Simulation summary

lead bismuth rhenium oxide PbBiReO₇ in P-3, #147
functional: r²SCAN+rVV10
V/N: 16.8 Å^3/atom